[r2SCAN+rVV10] Ce-doped o-ZrO₂ (Pca2₁) at 6.25% of the cation sites, with the dopants layered in successive adjacent cation planes perpendicular to b, supercell of Zr₃₀Ce₂O₆₄, σ_ij = 0 for all components: average clamped static dielectric constant = 26.4, static dielectric tensor component ε_11 at fixed strain, with 1 along the long axis a = 22.3, static relative permittivity ε_r along the b axis at constant strain = 27.9, static relative permittivity ε_r along the polar c-axis at constant strain = 28.9
[HSE06] P42/nmc tetragonal HfO₂, Er on 18.8% of cation sites, compensating O vacancies on 4.69% of O sites, relaxed lattice parameters and positions (zero stress), one Hf₂₆Er₆O₆₁ SQS, no configurational averaging (remark: the same calculation in r2SCAN+rVV10 missed its lab check; the tetragonal cell is distorted, and is tetragonal only on average; the cell is held, and may deform if free; nearer to cubic than to tetragonal): average clamped static dielectric constant = 28.5, smallest principal value of ε_r^S (static) = 24.7, middle principal static relative permittivity at fixed strain = 25.8, highest principal static k value at fixed strain = 35.1
[r2SCAN] tetragonal (P42/nmc) HfO2 with Gd on 6.25% of the cation sites and compensating vacancies on 1.56% of the O sites, clamped to the polar phase's (111) plane at +3% biaxial strain, in its own lowest orientation, one quasi-random Hf30Gd2O63 cell (remark: the same calculation in r2SCAN+rVV10 missed its lab check; the tetragonal cell is distorted, and is tetragonal only on average): average clamped static dielectric constant = 28.0, clamped out-of-plane static dielectric constant, with the fourfold axis tilted about 55° from the normal = 23.7, smallest principal value of ε_r^S (static) = 19.0, middle principal static relative permittivity at fixed strain = 28.8, highest principal static k value at fixed strain = 36.3
[LDA] Pca2₁ HfO₂ with 6.25% Dy on cation sites, compensated by vacancies on 1.56% of O sites, relaxed lattice parameters and positions (zero stress), one Hf₃₀Dy₂O₆₃ SQS, no configurational averaging: average clamped static dielectric constant = 21.2, static dielectric tensor component ε_11 at fixed strain, with 1 along the long axis a = 18.9, static relative permittivity ε_r along the b axis at constant strain = 23.0, static relative permittivity ε_r along the polar c-axis at constant strain = 21.9
[HSE06] Ba/Ta co-substituted ZrO₂ (monoclinic, P21/c) with cation fractions of 3.12% and 6.25%, respectively, relaxed lattice parameters and positions (zero stress), one Zr₂₉Ta₂BaO₆₄ SQS, no configurational averaging: average clamped static dielectric constant = 20.9, smallest principal value of ε_r^S (static) = 17.2, middle principal static relative permittivity at fixed strain = 22.0, highest principal static k value at fixed strain = 23.5
[PBEsol] monoclinic (P21/c) Hf0.5Zr0.5O2 with Y on 6.25% of the cation sites, Ga on 6.25% of the cation sites and compensating vacancies on 3.12% of the O sites, stress-free, one quasi-random Hf14Zr14Y2Ga2O62 cell: average clamped static dielectric constant = 19.6, smallest principal value of ε_r^S (static) = 16.6, middle principal static relative permittivity at fixed strain = 21.0, highest principal static k value at fixed strain = 21.2
[PBEsol] monoclinic (P21/c) Hf0.25Zr0.75O2 with Ba on 6.25% of the cation sites and compensating vacancies on 3.12% of the O sites, stress-free, one quasi-random Zr23Hf7Ba2O62 cell: average clamped static dielectric constant = 20.7, smallest principal value of ε_r^S (static) = 17.1, middle principal static relative permittivity at fixed strain = 22.4, highest principal static k value at fixed strain = 22.7
[PBEsol] ZrO₂, tetragonal, S.G. P42/nmc, 6.25% of cation sites occupied by Ti, film constrained in plane to the (001) net of the polar phase, biaxially strained by -3%, own lowest-energy orientation, alloy modeled by one Zr₃₀Ti₂O₆₄ SQS (remark: the same calculation in r2SCAN+rVV10 missed its lab check): average clamped static dielectric constant = 43.7, zero-frequency relative permittivity along the film normal at constant strain, with the tetrad axis parallel to the normal = 19.8, smallest principal value of ε_r^S (static) = 19.7, middle principal static relative permittivity at fixed strain = 50.6, highest principal static k value at fixed strain = 60.9
[LDA] perovskite SrTiO3 with 1 Ti vacancy and 2 O vacancies in 8 formula units, lowest arrangement found, stress-free, space group P1, pseudocubic axes a ≤ b ≤ c, single domain at 0 K and fixed strain (remark: the same calculation in r2SCAN+rVV10 missed its lab check; the cell is polar, so this may be a frozen ferroelectric's response; omits the quantum motion that keeps real SrTiO3 non-polar): isotropic average of the static dielectric tensor = 95.8, zero-frequency relative permittivity along a = 92.2, static dielectric constant along b = 79.7, ε_c(0) = 115
[r2SCAN] P42/nmc tetragonal ZrO₂, Sr on 3.12% of cation sites, compensating O vacancies on 1.56% of O sites, film constrained in plane to the (111) net of the polar phase, biaxially strained by 0%, own lowest-energy orientation, alloy modeled by one Zr₃₁SrO₆₃ SQS (remark: the same calculation in r2SCAN+rVV10 missed its lab check): average clamped static dielectric constant = 52.7, clamped out-of-plane static dielectric constant, with the fourfold axis tilted about 55° from the normal = 51.4, smallest principal value of ε_r^S (static) = 20.9, middle principal static relative permittivity at fixed strain = 68.0, highest principal static k value at fixed strain = 69.1
[HSE06] tetragonal (P42/nmc) Hf0.5Zr0.5O2 with Y on 3.12% of the cation sites and Ta on 3.12% of the cation sites, stress-free, one quasi-random Hf15Zr15YTaO64 cell (remark: the same calculation in r2SCAN+rVV10 missed its lab check; functionals disagree widely): average clamped static dielectric constant = 71.3, smallest principal value of ε_r^S (static) = 18.7, middle principal static relative permittivity at fixed strain = 93.4, highest principal static k value at fixed strain = 101.9
[LDA] HfO₂, tetragonal, S.G. P42/nmc, 18.8% of cation sites occupied by Si, relaxed lattice parameters and positions (zero stress), one Hf₂₆Si₆O₆₄ SQS, no configurational averaging (remark: the same calculation in r2SCAN+rVV10 missed its lab check; the tetragonal cell is distorted, and is tetragonal only on average): average clamped static dielectric constant = 25.9, smallest principal value of ε_r^S (static) = 19.2, middle principal static relative permittivity at fixed strain = 23.5, highest principal static k value at fixed strain = 35.2
[r2SCAN+rVV10] P42/nmc tetragonal ZrO₂, Er on 6.25% of cation sites, compensating O vacancies on 1.56% of O sites, film constrained in plane to the (001) net of the polar phase, biaxially strained by 0%, own lowest-energy orientation, alloy modeled by one Zr₃₀Er₂O₆₃ SQS (remark: this method missed its lab check): average clamped static dielectric constant = 45.5, ε_⊥ at constant strain (4-fold axis in-plane) = 59.2, smallest principal value of ε_r^S (static) = 19.9, middle principal static relative permittivity at fixed strain = 53.7, highest principal static k value at fixed strain = 62.8
[PBEsol] polar orthorhombic (Pca21) HfO2 with Ba on 3.12% of the cation sites and compensating vacancies on 1.56% of the O sites, (001) film at +2% biaxial strain, one quasi-random Hf31BaO63 cell (remark: not checked against measurements): average clamped static dielectric constant = 25.6, static relative permittivity ε_r along the film normal at constant strain = 25.9, average ion-clamped dielectric constant ε_∞ = 5.09, static dielectric tensor component ε_11 at fixed strain, with 1 along the long axis a = 22.2, static relative permittivity ε_r along the b axis at constant strain = 28.6, static relative permittivity ε_r along the polar c-axis at constant strain = 25.9
[r2SCAN] ZrO₂, tetragonal, S.G. P42/nmc, 12.5% of cation sites occupied by Te, relaxed lattice parameters and positions (zero stress), one Zr₂₈Te₄O₆₄ SQS, no configurational averaging (remark: the same calculation in r2SCAN+rVV10 missed its lab check; the tetragonal cell is distorted, and is tetragonal only on average; the cell is held, and may deform if free): average clamped static dielectric constant = 48.7, smallest principal value of ε_r^S (static) = 21.3, middle principal static relative permittivity at fixed strain = 56.4, highest principal static k value at fixed strain = 68.6
[PBEsol] t-phase (P42/nmc) HfO₂ with Y dopants on 6.25% of cation sites and both compensating (1.56%) and uncompensated (3.12%) vacancies on the O sublattice, relaxed lattice parameters and positions (zero stress), one Hf₃₀Y₂O₆₁ SQS, no configurational averaging (remark: the same calculation in r2SCAN+rVV10 missed its lab check; the cell is held, and may deform if free; functionals disagree widely): average clamped static dielectric constant = 45.3, smallest principal value of ε_r^S (static) = 22.7, middle principal static relative permittivity at fixed strain = 44.8, highest principal static k value at fixed strain = 68.3
[r2SCAN+rVV10] polar orthorhombic (Pca21) Hf₀.₅Zr₀.₅O₂, (011) thin film under -1% biaxial strain, one quasirandom Hf₁₆Zr₁₆O₆₄ supercell (remark: not checked against measurements): average clamped static dielectric constant = 22.2, static relative permittivity ε_r along the film normal at constant strain = 23.9, average ion-clamped dielectric constant ε_∞ = 4.91, static dielectric tensor component ε_11 at fixed strain, with 1 along the long axis a = 19.4, static relative permittivity ε_r along the b axis at constant strain = 24.3, static relative permittivity ε_r along the polar c-axis at constant strain = 23.1
[LDA] rocksalt MgO with 1 Mg replaced by Ba in a supercell of 16 formula units, stress-free, space group Im-3m, pseudocubic axes a ≤ b ≤ c, single domain at 0 K and fixed strain (remark: the same calculation in r2SCAN+rVV10 missed its lab check; r2SCAN+rVV10 misses the rise in permittivity seen in real (Be,Mg)O films): isotropic average of the static dielectric tensor = 19.9, zero-frequency relative permittivity along a = 19.9, static dielectric constant along b = 19.9, ε_c(0) = 19.9
[PBEsol] lanthanum-doped Hf₀.₅Zr₀.₅O₂, monoclinic P21/c polymorph, 12.5% cation-site substitution, 3.12% of O sites vacant as compensation, film constrained in plane to the (001) net of the polar phase, biaxially strained by +2%, own lowest-energy orientation, alloy modeled by one Hf₁₄Zr₁₄La₄O₆₂ SQS (remark: not checked against measurements): average clamped static dielectric constant = 20.6, low-frequency clamped dielectric constant normal to the film, long and twofold axes in-plane = 23.0, average ion-clamped dielectric constant ε_∞ = 5.03, smallest principal value of ε_r^S (static) = 17.9, middle principal static relative permittivity at fixed strain = 20.9, highest principal static k value at fixed strain = 23.0
[r2SCAN+rVV10] tetragonal (P42/nmc) HfO2 with Y on 6.25% of the cation sites and Nb on 6.25% of the cation sites, clamped to the polar phase's (001) plane at -2% biaxial strain, in its own lowest orientation, one quasi-random Hf28Y2Nb2O64 cell (remark: this method missed its lab check; the tetragonal cell is distorted, and is tetragonal only on average): average clamped static dielectric constant = 35.6, zero-frequency relative permittivity along the film normal at constant strain, with the tetrad axis parallel to the normal = 18.5, smallest principal value of ε_r^S (static) = 18.3, middle principal static relative permittivity at fixed strain = 33.4, highest principal static k value at fixed strain = 55.2
[PBEsol] perovskite-structured LaScO₃, (111) film at 0% biaxial strain, space group Pnma, pseudocubic axes a ≤ b ≤ c, single domain at 0 K and fixed strain (remark: not checked against measurements; functionals give different space groups): isotropic average of the static dielectric tensor = 32.4, out-of-plane ε(0) = 31.3, zero-frequency relative permittivity along a = 32.8, static dielectric constant along b = 32.2, ε_c(0) = 32.2
[PBEsol] TiO₂ (anatase, 8 f.u.) with Y on 2 of the Ti sites and 2 H in interstitial positions, most stable configuration found, cell and ions fully relaxed, P1 symmetry, ideal anatase axes (a ≤ b), single-domain response at fixed strain, T = 0 K (remark: the same calculation in r2SCAN+rVV10 missed its lab check; the anatase cell is partly reconstructed): isotropic average of the static dielectric tensor = 43.5, zero-frequency relative permittivity along a = 53.6, static dielectric constant along b = 37.7, ε_c(0) = 39.2
[PBEsol] tetragonal (P42/nmc) Hf₀.₅Zr₀.₅O₂ with uncompensated O vacancies on 3.12% of the O sites, film constrained in plane to the (111) net of the polar phase, biaxially strained by -2%, own lowest-energy orientation, alloy modeled by one Hf₁₆Zr₁₆O₆₂ SQS (remark: the same calculation in r2SCAN+rVV10 missed its lab check; the tetragonal cell is distorted, and is tetragonal only on average; linear only in small fields; functionals disagree widely; the atoms moved further after the cell was relaxed, which leaves some stress): average clamped static dielectric constant = 39.0, clamped out-of-plane static dielectric constant, with the fourfold axis tilted about 55° from the normal = 45.0, smallest principal value of ε_r^S (static) = 18.7, middle principal static relative permittivity at fixed strain = 41.4, highest principal static k value at fixed strain = 57.0
[LDA] calcium-doped HfO₂, monoclinic P21/c polymorph, 3.12% cation-site substitution, 1.56% of O sites vacant as compensation, film constrained in plane to the (111) net of the polar phase, biaxially strained by +1%, own lowest-energy orientation, alloy modeled by one Hf₃₁CaO₆₃ SQS (remark: not checked against measurements): average clamped static dielectric constant = 18.2, ε_⊥ at constant strain (long axis ≈55°, twofold axis ≈55° to the film normal, normal within the obtuse monoclinic angle) = 19.5, average ion-clamped dielectric constant ε_∞ = 5.10, smallest principal value of ε_r^S (static) = 15.9, middle principal static relative permittivity at fixed strain = 18.7, highest principal static k value at fixed strain = 19.9
[r2SCAN] Sc/P co-doped tetragonal HfO₂ (P42/nmc) with 9.38% Sc and 9.38% P on the cation sites, relaxed lattice parameters and positions (zero stress), one Hf₂₆Sc₃P₃O₆₄ SQS, no configurational averaging (remark: the same calculation in r2SCAN+rVV10 missed its lab check; the tetragonal cell is distorted, and is tetragonal only on average; the cell is held, and may deform if free): average clamped static dielectric constant = 32.8, smallest principal value of ε_r^S (static) = 22.9, middle principal static relative permittivity at fixed strain = 33.9, highest principal static k value at fixed strain = 41.7
[LDA] perovskite BaTiO₃:Ge (1 Ge_Ti per 8 f.u.), R3m, relaxed at zero stress, pseudocubic axes a ≤ b ≤ c, monodomain, mechanically clamped response at 0 K (remark: the same calculation in r2SCAN+rVV10 missed its lab check; the cell is polar, so this may be a frozen ferroelectric's response): isotropic average of the static dielectric tensor = 113, zero-frequency relative permittivity along a = 113, static dielectric constant along b = 113, ε_c(0) = 113
[PBEsol] P42/nmc tetragonal ZrO₂, Mg on 3.12% of cation sites, compensating O vacancies on 1.56% of O sites, film constrained in plane to the (001) net of the polar phase, biaxially strained by 0%, own lowest-energy orientation, alloy modeled by one Zr₃₁MgO₆₃ SQS (remark: the same calculation in r2SCAN+rVV10 missed its lab check): average clamped static dielectric constant = 58.4, ε_⊥ at constant strain (4-fold axis in-plane) = 77.8, smallest principal value of ε_r^S (static) = 20.0, middle principal static relative permittivity at fixed strain = 71.9, highest principal static k value at fixed strain = 83.2
[r2SCAN] silicon-doped Hf₀.₅Zr₀.₅O₂, monoclinic P21/c polymorph, 6.25% cation-site doping, film constrained in plane to the (001) net of the polar phase, biaxially strained by +3%, own lowest-energy orientation, alloy modeled by one Hf₁₅Zr₁₅Si₂O₆₄ SQS (remark: not checked against measurements): average clamped static dielectric constant = 18.8, low-frequency clamped dielectric constant normal to the film, long and twofold axes in-plane = 20.3, average ion-clamped dielectric constant ε_∞ = 4.57, smallest principal value of ε_r^S (static) = 16.3, middle principal static relative permittivity at fixed strain = 19.6, highest principal static k value at fixed strain = 20.7
[LDA] m-Hf₀.₅Zr₀.₅O₂ (space group P21/c) with uncompensated oxygen vacancies at 1.56% of oxygen sites, film constrained in plane to the (001) net of the polar phase, biaxially strained by +2%, own lowest-energy orientation, alloy modeled by one Hf₁₆Zr₁₆O₆₃ SQS (remark: not checked against measurements): average clamped static dielectric constant = 18.3, low-frequency clamped dielectric constant normal to the film, long and twofold axes in-plane = 21.2, average ion-clamped dielectric constant ε_∞ = 5.31, smallest principal value of ε_r^S (static) = 15.3, middle principal static relative permittivity at fixed strain = 18.5, highest principal static k value at fixed strain = 21.2
[PBEsol] Te-doped rutile TiO₂ (4 Te replacing Ti in 8 formula units), one quasi-random cell, stress-free, space group P1, the ideal rutile cell's axes a ≤ b, single domain at 0 K and fixed strain (remark: the same calculation in r2SCAN+rVV10 missed its lab check; functionals give different forms of the rutile cell; the cell is polar, so this may be a frozen ferroelectric's response; undoped rutile TiO2 comes out much too soft): isotropic average of the static dielectric tensor = 37.1, zero-frequency relative permittivity along a = 32.6, static dielectric constant along b = 30.1, ε_c(0) = 48.6
[r2SCAN+rVV10] tetragonal (P42/nmc) HfO2 with Al on 6.25% of the cation sites and compensating vacancies on 1.56% of the O sites, clamped to the polar phase's (111) plane at -3% biaxial strain, in its own lowest orientation, one quasi-random Hf30Al2O63 cell (remark: this method missed its lab check; the tetragonal cell is distorted, and is tetragonal only on average): average clamped static dielectric constant = 20.7, clamped out-of-plane static dielectric constant, with the fourfold axis tilted about 55° from the normal = 20.1, smallest principal value of ε_r^S (static) = 16.7, middle principal static relative permittivity at fixed strain = 20.4, highest principal static k value at fixed strain = 25.1
[PBEsol] Sc,F-codoped t-HfO₂ (P42/nmc) with 6.25% Sc on the cation sublattice and 3.12% F on the anion sublattice, relaxed lattice parameters and positions (zero stress), one Hf₃₀Sc₂O₆₂F₂ SQS, no configurational averaging (remark: the same calculation in r2SCAN+rVV10 missed its lab check): average clamped static dielectric constant = 72.0, smallest principal value of ε_r^S (static) = 19.0, middle principal static relative permittivity at fixed strain = 67.2, highest principal static k value at fixed strain = 130.0